Simulation summary

crystal & case & method & remark & result \\
\hline
breaking of the Si-Ge bond in a cluster model of SiGe, Si(SiH$_3$)$_2$(OH)-GeH$_3$, on reaction with OH⁻ in the aqueous phase & microsolvated by 3 extra waters, 1 mol/L etchant, associative route & PBE0-D3(BJ)/SMD//B3LYP-D4 & this method missed its lab check & relative Gibbs energy of the pre-reactive complex (25 °C, separated reactants as zero) -19.1 kJ/mol; ΔG at 25 °C from the separated reactants to the first transition state (Si–O bond formation with hydrogen transfer) 37.0 kJ/mol; ΔG for forming the first intermediate, an adduct, from the separate reactants at 25 °C 8.2 kJ/mol; G(INT2) − G(separated reactants) at 25 °C (bond broken, new group on the center) -12.7 kJ/mol; free energy of the third activated complex (H transfer) relative to the sum of the individual reactant free energies at 25 °C 0.4 kJ/mol; ΔG of the product complex vs. separated reactants (25 °C) -64.7 kJ/mol \\
splitting of the silicon–hydrogen bond of SiH(SiH$_3$)(OH)–H (a cluster mimicking silicon) by HF dissolved in water & microsolvated by 3 extra waters, 1 mol/L etchant, associative route & LC-ωPBE-D3(BJ)/SMD//B3LYP-D4 & this method missed its lab check & relative Gibbs energy of the pre-reactive complex (25 °C, separated reactants as zero) 20.5 kJ/mol; ΔG(separated reactants → intermediate adduct) at 25 °C 56.9 kJ/mol; ΔG(separated reactants → TS2) for Si–H bond cleavage with transfer of H at 25 °C 66.5 kJ/mol; ΔG of the product complex vs. separated reactants (25 °C) -66.1 kJ/mol \\
oxidation of the Si-Si bond of SiH-Si by H$_2$O$_2$ with NH$_3$ in water, at a corner of a ten-atom silicon cage capped with H as on a (111) face (cluster model) & +3 explicit H2O, [preassociated etchant] = 1 M, stepwise oxidation & LC-ωPBE-D3(BJ)/SMD//B3LYP-D4 & this method missed its lab check & relative Gibbs energy of the pre-reactive complex (25 °C, separated reactants as zero) 29.7 kJ/mol; G$_{rel}$ of the 1st TS (forming Si–O bond, 25 °C, zero at separated reactants) 64.0 kJ/mol; free energy ΔG$_{int}$ at 25 °C of the reaction intermediate prior to bond scission relative to the free reactants 54.4 kJ/mol; relative Gibbs energy of TS2 at 25 °C (forming Si–O, breaking Si–Si and O–O, separated reactants = 0) 95.8 kJ/mol; ΔG of the product complex vs. separated reactants (25 °C) -416.8 kJ/mol \\
silicon nitride wet-etch step in which aqueous HF with H$_3$PO$_4$ breaks the Si-N bond of the model cluster Si(OH)F$_2$-NHSiH$_3$ & associative mechanism, 3 additional explicit waters, preformed etchant complex at 1 mol/L & ωB97M-V/SMD//B3LYP-D4 & this method missed its lab check & relative Gibbs energy of the pre-reactive complex (25 °C, separated reactants as zero) 26.3 kJ/mol; G$_{rel}$ of the 1st TS (forming Si–F bond, 25 °C, zero at separated reactants) 39.8 kJ/mol; ΔG for forming the first intermediate, an adduct, from the separate reactants at 25 °C 5.0 kJ/mol; free energy of the hydrogen-transfer transition state TS2 with respect to the isolated reactants at 25 °C 14.3 kJ/mol; G(INT2, adduct) − G(separated reactants) at 25 °C -20.6 kJ/mol; ΔG of the product complex vs. separated reactants (25 °C) -48.0 kJ/mol \\
the aqueous oxidation of the Si-Si bond of SiF3-SiH(SiH3)2 (a cluster model of silicon) by H2O2 & 3 further explicit waters, etchant at 1 mol/L, multistep oxidation & ωB97M-V/SMD//B3LYP-D4 & this method missed its lab check & relative Gibbs energy of the pre-reactive complex (25 °C, separated reactants as zero) 27.7 kJ/mol; ΔG at 25 °C from the separated reactants to the first transition state (Si–O bond formation with hydrogen transfer) 35.4 kJ/mol; ΔG(separated reactants → intermediate adduct) at 25 °C 29.2 kJ/mol; G(TS2) − G(separated reactants) for Si–O bond making, Si–Si and O–O bond breaking and H transfer at 25 °C 59.2 kJ/mol; ΔG of the product complex vs. separated reactants (25 °C) -501.7 kJ/mol \\
the aqueous cleavage of the Si-N bond of Si(NH2)3-NH2 (a cluster model of silicon nitride) by HF & 1 further explicit water, etchant at 1 mol/L, associative path & PBE0-D3(BJ)/SMD//B3LYP-D4 & this method missed its lab check & relative Gibbs energy of the pre-reactive complex (25 °C, separated reactants as zero) -5.8 kJ/mol; G$_{rel}$ of the 1st TS (forming Si–F bond, 25 °C, zero at separated reactants) 17.2 kJ/mol; ΔG for forming the first intermediate, an adduct, from the separate reactants at 25 °C -48.8 kJ/mol; G(INT2, adduct) − G(separated reactants) at 25 °C -48.5 kJ/mol; G$_{rel}$(TS2) at 25 °C (Si–N bond rupture, isolated reactants = 0) -30.2 kJ/mol; ΔG of the product complex vs. separated reactants (25 °C) -89.0 kJ/mol \\
hydrolysis of the Si-Si bond in SiH$_2$(SiH$_3$)-SiH$_3$ (a cluster model of silicon) in aqueous solution & without additional explicit water molecules, etchant 1 mol L⁻¹, direct path (no adduct) & PBE0-D3(BJ)/SMD//B3LYP-D4 & this method missed its lab check & relative Gibbs energy of the pre-reactive complex (25 °C, separated reactants as zero) 10.0 kJ/mol; TS Gibbs energy relative to the separated reactants at 25 °C (Si-O formation, Si-Si rupture, H transfer) 176.7 kJ/mol; ΔG of the product complex vs. separated reactants (25 °C) -28.8 kJ/mol \\
the aqueous cleavage of the Ge-Ge bond of GeH-Ge at a corner of a ten-atom cage cut from germanium and capped with H, as on a (111) face (a cluster model of germanium) by HF2⁻ & 3 further explicit waters, etchant at 1 mol/L, direct path with no adduct & LC-ωPBE-D3(BJ)/SMD//B3LYP-D4 & this method missed its lab check & relative Gibbs energy of the pre-reactive complex (25 °C, separated reactants as zero) 23.1 kJ/mol; free energy at 25 °C of the bond-cleaved intermediate with a new group on the centre, relative to the isolated reactants 167.9 kJ/mol; free energy of the hydrogen-transfer transition state TS2 with respect to the isolated reactants at 25 °C 159.9 kJ/mol; ΔG of the product complex vs. separated reactants (25 °C) 64.1 kJ/mol \\
the aqueous cleavage of the Si-Si bond of SiH2F-SiH3 (a cluster model of silicon) by water (helped by NH3) & 3 further explicit waters, etchant at 1 mol/L, associative path & PBE0-D3(BJ)/SMD//B3LYP-D4 & this method missed its lab check & relative Gibbs energy of the pre-reactive complex (25 °C, separated reactants as zero) 26.8 kJ/mol; first transition-state Gibbs energy referenced to infinitely separated reactants (silicon–oxygen bond formation and 2 hydrogen transfers, 25 °C) 32.6 kJ/mol; ΔG for forming the first intermediate, an adduct, from the separate reactants at 25 °C 13.3 kJ/mol; Gibbs free energy of TS2 (Si–Si bond cleavage) relative to the separated reactants at 25 °C 40.4 kJ/mol; G(INT2) − G(separated reactants) at 25 °C (bond broken, new group on the center) 27.9 kJ/mol; ΔG of the product complex vs. separated reactants (25 °C) -83.6 kJ/mol \\
aqueous oxidation of the Ge-Ge bond of GeH2-Ge on an edge of a ten-atom cage cut from germanium and capped with H, as on a (100) face (a cluster model of germanium) by H2O2 & concerted oxidation with 3 additional explicit waters, etchant concentration 1 mol L⁻¹ & PBE0-D3(BJ)/SMD//B3LYP-D4 & this method missed its lab check & relative Gibbs energy of the pre-reactive complex (25 °C, separated reactants as zero) 22.0 kJ/mol; Gibbs energy of the transition state relative to the separated reactants (2 Ge-O bonds form, Ge-Ge breaks, O-O breaks and H transfer, 25 °C) 148.2 kJ/mol; ΔG of the product complex vs. separated reactants (25 °C) -302.0 kJ/mol \\
oxidation of the Si-Si bond of SiH-Si by H$_2$O$_2$ with HCl in water, at a corner of a ten-atom silicon cage capped with H as on a (111) face (cluster model) & one-step oxidation mechanism, with 3 additional explicit waters, etchant as a preformed complex at 1 M & LC-ωPBE-D3(BJ)/SMD//B3LYP-D4 & this method missed its lab check & relative Gibbs energy of the pre-reactive complex (25 °C, separated reactants as zero) 28.0 kJ/mol; relative Gibbs energy of the TS referenced to separated reactants (2 Si-O bonds formed, Si-Si bond broken, O-O bond broken, 2 H transferred, 25 °C) 149.9 kJ/mol; ΔG of the product complex vs. separated reactants (25 °C) -435.4 kJ/mol \\
the aqueous oxidation of the Si-Si bond of SiH2(SiH3)-SiH3 (a cluster model of silicon) by H2O2 & no further explicit waters, etchant at 1 mol/L, one-step oxidation & LC-ωPBE-D3(BJ)/SMD//B3LYP-D4 & this method missed its lab check & relative Gibbs energy of the pre-reactive complex (25 °C, separated reactants as zero) 26.2 kJ/mol; activation Gibbs energy ΔG‡ with respect to separated reactants, 2 Si–O bonds forming as Si–Si and O–O bonds break, 25 °C 172.1 kJ/mol; ΔG of the product complex vs. separated reactants (25 °C) -464.5 kJ/mol \\
the aqueous cleavage of the Si-O bond of Si(OH)3-OAs(OH)2 (a cluster model of arsenic-doped oxide) by water (helped by NH3) & 3 further explicit waters, etchant at 1 mol/L, associative path & ωB97M-V/SMD//B3LYP-D4 & this method missed its lab check & relative Gibbs energy of the pre-reactive complex (25 °C, separated reactants as zero) 14.6 kJ/mol; ΔG at 25 °C from the separated reactants to the first transition state (Si–O bond formation with hydrogen transfer) 63.0 kJ/mol; ΔG(separated reactants → intermediate adduct) at 25 °C 41.6 kJ/mol; G$_{rel}$(TS2) at 25 °C (Si–O bond rupture, isolated reactants = 0) 53.9 kJ/mol; ΔG of the product complex vs. separated reactants (25 °C) 19.0 kJ/mol \\
Si nitride Si-N bond cleavage by HF$_2$⁻ (Si(OH)$_3$-NH$_2$ cluster, aqueous phase) & no further explicit waters, etchant at 1 mol/L, associative path & LC-ωPBE-D3(BJ)/SMD//B3LYP-D4 & this method missed its lab check; with so few waters the separated reactants lie too high, so the etchant seems too reactive & relative Gibbs energy of the pre-reactive complex (25 °C, separated reactants as zero) 2.7 kJ/mol; G$_{rel}$ of the 1st TS (forming Si–F bond, 25 °C, zero at separated reactants) 44.6 kJ/mol; ΔG for forming the first intermediate, an adduct, from the separate reactants at 25 °C 19.5 kJ/mol; free energy of the hydrogen-transfer transition state TS2 with respect to the isolated reactants at 25 °C 58.3 kJ/mol; G(INT2, adduct) − G(separated reactants) at 25 °C -12.2 kJ/mol; ΔG(separated reactants → Si-N cleavage TS3) at 25 °C 3.1 kJ/mol \\
the aqueous cleavage of the Si-H bond of SiH2(SiH3)-H (a cluster model of silicon) by water (helped by NH3) & 3 further explicit waters, etchant at 1 mol/L, associative path & r2SCAN-D4/SMD//B3LYP-D4 & this method missed its lab check & relative Gibbs energy of the pre-reactive complex (25 °C, separated reactants as zero) 29.6 kJ/mol; ΔG at 25 °C from the separated reactants to the first transition state (Si–O bond formation with hydrogen transfer) 69.2 kJ/mol; ΔG(separated reactants → intermediate adduct) at 25 °C 65.5 kJ/mol; Gibbs energy of the second transition state relative to the separated reactants (Si-N forms, Si-H breaks and H transfer, 25 °C) 73.5 kJ/mol; ΔG of the product complex vs. separated reactants (25 °C) -39.7 kJ/mol \\
the aqueous oxidation of the Si-H bond of SiH(GeH3)(OH)-H (a cluster model of SiGe) by H2O2 & 3 further explicit waters, etchant at 1 mol/L, multistep oxidation & PBE0-D3(BJ)/SMD//B3LYP-D4 & this method missed its lab check & relative Gibbs energy of the pre-reactive complex (25 °C, separated reactants as zero) 18.1 kJ/mol; ΔG(separated reactants → intermediate adduct) at 25 °C 75.8 kJ/mol; Gibbs free energy of TS2 (H–O formation, Si–H and O–O cleavage, H transfer) relative to the separated reactants at 25 °C 106.2 kJ/mol; ΔG of the product complex vs. separated reactants (25 °C) -426.4 kJ/mol \\
scission of the Si-O bond of SiF$_3$-OSi(CH$_3$)$_3$ by water in aqueous medium, with SiF$_3$-OSi(CH$_3$)$_3$ a cluster model of a silylated oxide or low-k film & associative pathway in pure water, 3 extra explicit H2O & PBE0-D3(BJ)/SMD//B3LYP-D4 & this method missed its lab check & relative Gibbs energy of the pre-reactive complex (25 °C, separated reactants as zero) 30.5 kJ/mol; ΔG for forming the first intermediate, an adduct, from the separate reactants at 25 °C 22.5 kJ/mol; G(INT2, adduct) − G(separated reactants) at 25 °C 21.7 kJ/mol; Gibbs free energy change for forming the third intermediate (adduct) from the isolated reactants at 25 °C 27.6 kJ/mol; Gibbs free energy of the fourth transition state (Si-O bond cleavage) relative to the separated reactants at 25 °C 45.0 kJ/mol \\
the aqueous oxidation of the Si-Sb bond of SiF3-SbH2 (a cluster model of antimony-doped silicon) by peracetic acid & 3 further explicit waters, etchant at 1 mol/L, multistep oxidation & ωB97M-V/SMD//B3LYP-D4 & this method missed its lab check & relative Gibbs energy of the pre-reactive complex (25 °C, separated reactants as zero) 29.4 kJ/mol; ΔG at 25 °C from the separated reactants to the first transition state (Si–O bond formation with hydrogen transfer) 42.4 kJ/mol; ΔG(separated reactants → intermediate adduct) at 25 °C 31.1 kJ/mol; Gibbs energy of the second transition state relative to the separated reactants (Si-O forms, Sb-O forms, Si-Sb breaks, O-O breaks and H transfer, 25 °C) 50.0 kJ/mol; ΔG of the product complex vs. separated reactants (25 °C) -417.4 kJ/mol \\
the aqueous cleavage of the Si-N bond of Si(OH)3-NHSi(OH)3 (a cluster model of silicon nitride) by two HF & 3 further explicit waters, etchant at 1 mol/L, its parts already together, associative path & ωB97M-V/C-PCM//B3LYP-D4 & this method missed its lab check & relative Gibbs energy of the pre-reactive complex (25 °C, separated reactants as zero) 17.0 kJ/mol; first transition-state Gibbs energy referenced to infinitely separated reactants (silicon–fluorine bond formation and 2 hydrogen transfers, 25 °C) 41.9 kJ/mol; ΔG(separated reactants → intermediate adduct) at 25 °C -16.8 kJ/mol; G$_{rel}$(TS2) at 25 °C (Si–N bond rupture, isolated reactants = 0) 6.3 kJ/mol; ΔG of the product complex vs. separated reactants (25 °C) -56.1 kJ/mol \\
breaking of the Ti-O bond in a cluster model of TiO$_2$, Ti(OH)F$_2$-OTi(OH)$_3$, on reaction with HF$_2$⁻ in the aqueous phase & 3 additional explicit waters, etchant concentration 1 mol/L, via initial coordination of the entering group to the metal & ωB97M-V/C-PCM//B3LYP-D4 & this method missed its lab check; includes the metal's uptake of water; the metal may hold too few waters; forms with a further bridge, which can be much lower, were left out & relative Gibbs energy of the pre-reactive complex (25 °C, separated reactants as zero) -49.6 kJ/mol; ΔG at 25 °C from the separated reactants to the first transition state (Ti–F bond formation with hydrogen transfer) -26.8 kJ/mol; free-energy difference at 25 °C (first intermediate, with the bond intact and a non-water entering group attached to the metal, minus separated reactants) -79.3 kJ/mol; free energy of the second transition state (formation of the Ti–F bond) relative to the isolated reactants at 25 °C -45.2 kJ/mol; ΔG(IM2) relative to isolated reactants (bond unbroken, new metal-bound group other than H₂O, T = 25 °C) -105.6 kJ/mol; relative free energy of TS3 (2 H transfers, 25 °C, isolated reactants = 0) -33.2 kJ/mol \\
aqueous-phase oxidation of SiH(OH)$_2$-GeH$_3$ (a cluster representing SiGe) at the Si-Ge bond by the ClO⁻ ion & reactants plus 3 explicit H2O, etchant conc. 1 M, multistep oxidative route & ωB97M-V/SMD//B3LYP-D4 & this method missed its lab check & relative Gibbs energy of the pre-reactive complex (25 °C, separated reactants as zero) 14.8 kJ/mol; G$_{rel}$ of the 1st TS (forming Si–O bond, 25 °C, zero at separated reactants) 30.6 kJ/mol; ΔG(separated reactants → intermediate adduct) at 25 °C 22.1 kJ/mol; relative Gibbs free energy of transition state 2 vs. separated reactants, Ge–O bond forming, Si–Ge and O–Cl bonds breaking, at 25 °C 34.7 kJ/mol; ΔG of the product complex vs. separated reactants (25 °C) -443.5 kJ/mol \\
Ti–N bond cleavage in TiF$_3$-NH$_2$ (a cluster model of the oxidized titanium nitride surface) by F⁻ in aqueous solution & 3 additional explicit waters, etchant concentration 1 mol/L, via initial coordination of the entering group to the metal & ωB97M-V/C-PCM//B3LYP-D4 & this method missed its lab check; includes the metal's uptake of water; the metal may hold too few waters & relative Gibbs energy of the pre-reactive complex (25 °C, separated reactants as zero) -115.3 kJ/mol \\
cleavage of the Si–O bond by H$_2$O$_2$ (O–O bond retained) in water for the SiF$_3$-OSi(OH)$_3$ cluster model of SiO$_2$ & microsolvated by 3 extra waters, 1 mol/L etchant, associative route & r2SCAN-D4/SMD//B3LYP-D4 & this method missed its lab check & relative Gibbs energy of the pre-reactive complex (25 °C, separated reactants as zero) 9.5 kJ/mol; ΔG at 25 °C from the separated reactants to the first transition state (Si–O bond formation with hydrogen transfer) 18.4 kJ/mol; ΔG for forming the first intermediate, an adduct, from the separate reactants at 25 °C 12.0 kJ/mol; free energy of the second transition state (formation of the Si–O bond) relative to the isolated reactants at 25 °C 44.9 kJ/mol; G(INT2, adduct) − G(separated reactants) at 25 °C 30.0 kJ/mol; free energy of the third activated complex (H transfer) relative to the sum of the individual reactant free energies at 25 °C 37.8 kJ/mol \\
aqueous cleavage of the Si-Si bond of Si(OH)-Si at a corner of a ten-atom silicon cage capped with H, as on a (111) face (a cluster model of silicon), by HF$_2$⁻ with NH$_4$⁺ & associative mechanism, 3 additional explicit waters, preformed etchant complex at 1 mol/L & PBE0-D3(BJ)/SMD//B3LYP-D4 & this method missed its lab check & relative Gibbs energy of the pre-reactive complex (25 °C, separated reactants as zero) 10.3 kJ/mol; G$_{rel}$ of the 1st TS (forming Si–F bond, 25 °C, zero at separated reactants) 58.5 kJ/mol; ΔG for forming the first intermediate, an adduct, from the separate reactants at 25 °C 47.6 kJ/mol; G(INT2) − G(separated reactants) at 25 °C (bond broken, new group on the center) 59.6 kJ/mol; relative free energy of TS3 (2 H transfers, 25 °C, isolated reactants = 0) 75.1 kJ/mol; ΔG of the product complex vs. separated reactants (25 °C) -41.0 kJ/mol \\